First-principles data

Task: estimate the SevenNet-0 (machine-learned potential) result for HfMoZn4 (F-43m).
Answer: isotropic aggregate V_P 4.422 km s⁻¹, shear sound speed (polycrystalline) 2.024 km s⁻¹ and Debye temperature from elastic constants 274.8 K

Task: estimate the PBEsol result for GaZn2AlSr (Imm2, orthorhombic).
Answer: isotropic aggregate V_P 4.676 km s⁻¹, shear sound speed (polycrystalline) 2.760 km s⁻¹ and Debye temperature from elastic constants 336.8 K

Q: What does PBEsol give for Al2Ag2Se2TeS (P1, triclinic)?
A: The isotropic aggregate V_P is 3.640 km s⁻¹, the shear sound speed (polycrystalline) is 1.834 km s⁻¹ and the Debye temperature from elastic constants is 211.2 K.

Q: What does PBEsol give for Cd2Mg4TeSe5 (P1, triclinic)?
A: The isotropic aggregate V_P is 3.958 km s⁻¹, the shear sound speed (polycrystalline) is 1.856 km s⁻¹ and the Debye temperature from elastic constants is 205.3 K.

Task: estimate the r2SCAN result for B2 GaIr.
Answer: isotropic aggregate V_P 4.515 km s⁻¹, shear sound speed (polycrystalline) 1.871 km s⁻¹ and Debye temperature from elastic constants 262.1 K

Task: estimate the PBEsol result for Sr3BaSSe3 (Pmmm, orthorhombic).
Answer: isotropic aggregate V_P 4.257 km s⁻¹, shear sound speed (polycrystalline) 2.477 km s⁻¹ and Debye temperature from elastic constants 262.4 K

Q: What does PBEsol give for Al2GaIn2N5 (Cm, monoclinic)?
A: The isotropic aggregate V_P is 7.070 km s⁻¹, the shear sound speed (polycrystalline) is 3.868 km s⁻¹ and the Debye temperature from elastic constants is 554.0 K.

Task: estimate the PBEsol result for Ga6Co3RuFe2 (C2/m, monoclinic).
Answer: isotropic aggregate V_P 5.953 km s⁻¹, shear sound speed (polycrystalline) 3.221 km s⁻¹ and Debye temperature from elastic constants 469.5 K

Task: estimate the PBEsol result for La2CuAuZn4SnGe (Amm2).
Answer: isotropic aggregate V_P 4.031 km s⁻¹, shear sound speed (polycrystalline) 2.073 km s⁻¹ and Debye temperature from elastic constants 255.5 K

Task: estimate the LDA result for Co3HfB (Pm-3m, cubic).
Answer: isotropic aggregate V_P 6.050 km s⁻¹, shear sound speed (polycrystalline) 3.235 km s⁻¹ and Debye temperature from elastic constants 487.2 K

Task: estimate the PBEsol result for Ba2SrPd6Sn3 (C2/m).
Answer: isotropic aggregate V_P 3.509 km s⁻¹, shear sound speed (polycrystalline) 1.821 km s⁻¹ and Debye temperature from elastic constants 208.8 K

Task: estimate the MACE-MPA-0 (machine-learned potential) result for ScZrRuZn (F-43m).
Answer: isotropic aggregate V_P 4.918 km s⁻¹, shear sound speed (polycrystalline) 2.364 km s⁻¹ and Debye temperature from elastic constants 303.5 K

Task: estimate the MACE-MPA-0 (machine-learned potential) result for Ga6Ca4O13 (I-43m, cubic).
Answer: isotropic aggregate V_P 5.762 km s⁻¹, shear sound speed (polycrystalline) 2.712 km s⁻¹ and Debye temperature from elastic constants 357.7 K

Q: What does PBEsol give for Cu2PtRhTe8 (C2/m, monoclinic)?
A: The isotropic aggregate V_P is 3.233 km s⁻¹, the shear sound speed (polycrystalline) is 1.816 km s⁻¹ and the Debye temperature from elastic constants is 209.3 K.

Q: What does PBEsol give for Zn2CuSi (Pmm2, orthorhombic)?
A: The isotropic aggregate V_P is 3.912 km s⁻¹, the shear sound speed (polycrystalline) is 1.178 km s⁻¹ and the Debye temperature from elastic constants is 168.0 K.

Q: What does PET-OMAD-S (machine-learned potential) give for SnGaPd (F-43m, cubic)?
A: The isotropic aggregate V_P is 3.796 km s⁻¹, the shear sound speed (polycrystalline) is 1.561 km s⁻¹ and the Debye temperature from elastic constants is 195.0 K.

Q: What does PET-OMAD-S (machine-learned potential) give for MoWHfTa (F-43m, cubic)?
A: The isotropic aggregate V_P is 3.935 km s⁻¹, the shear sound speed (polycrystalline) is 1.622 km s⁻¹ and the Debye temperature from elastic constants is 212.3 K.

Q: What does PBEsol give for HfZr2Rh6Ga3 (Immm)?
A: The isotropic aggregate V_P is 5.320 km s⁻¹, the shear sound speed (polycrystalline) is 2.663 km s⁻¹ and the Debye temperature from elastic constants is 359.1 K.

Task: estimate the r2SCAN result for HfSeTe (F-43m).
Answer: isotropic aggregate V_P 3.045 km s⁻¹, shear sound speed (polycrystalline) 1.762 km s⁻¹ and Debye temperature from elastic constants 189.0 K

Task: estimate the PBEsol result for VCsS2 (C2/c, monoclinic).
Answer: isotropic aggregate V_P 3.035 km s⁻¹, shear sound speed (polycrystalline) 1.622 km s⁻¹ and Debye temperature from elastic constants 175.9 K

Q: What does PBEsol give for AlCo3Hf2 (Cmmm, orthorhombic)?
A: The isotropic aggregate V_P is 4.942 km s⁻¹, the shear sound speed (polycrystalline) is 2.598 km s⁻¹ and the Debye temperature from elastic constants is 358.8 K.

Task: estimate the PBEsol result for Ga2MoTi2 (C2/m, monoclinic).
Answer: isotropic aggregate V_P 5.570 km s⁻¹, shear sound speed (polycrystalline) 2.893 km s⁻¹ and Debye temperature from elastic constants 388.4 K

Q: What does PET-OMAD-S (machine-learned potential) give for Ga4As3Bi (P-43m)?
A: The isotropic aggregate V_P is 4.006 km s⁻¹, the shear sound speed (polycrystalline) is 2.273 km s⁻¹ and the Debye temperature from elastic constants is 258.1 K.

Q: What does MACE-MPA-0 (machine-learned potential) give for Rh6Gd2BC (Fm-3m, cubic)?
A: The isotropic aggregate V_P is 5.026 km s⁻¹, the shear sound speed (polycrystalline) is 2.510 km s⁻¹ and the Debye temperature from elastic constants is 341.0 K.